DFT results

At the hybrid DFT (HSE06) level, H in an interstitial position in GaInZnO4 (R3m) (ordered host, defect in charge state +1) (remark: its small supercell probably lowers the symmetry; rough, as an atom is too loosely held to be harmonic) shows a radial force constant of the shortest H–O pair of 47.5 eV/Å², a H–O stretching force constant for the 2nd to 3rd nearest O atoms of -0.6 eV/Å², a radial force constant kr between H and each of its 2 nearest Zn neighbours of 2.3 eV/Å², a H–Zn stretching force constant for the 3rd nearest Zn atom of 2.1 eV/Å², a H–O stretching force constant for the 4th nearest O atom of -0.6 eV/Å² and a radial force constant of the shortest H–In pair of 1.8 eV/Å². At the DFT (r2SCAN) level, interstitial H in wurtzite ZnO (P63mc) (charge +1) (remark: rough, as an atom is too loosely held to be harmonic) shows a radial force constant of the shortest H–O pair of 46.8 eV/Å², a radial force constant of the shortest H–Zn pair of 0.7 eV/Å² and a bond-stretching force constant between hydrogen and each of its 2nd to 4th closest zinc atoms of 1.0 eV/Å².